Computed values

r2SCAN gives the (11-20) facet of gadolinium indate (GdInO₃) (No. 185) a surface formation energy of 1.0 J/m².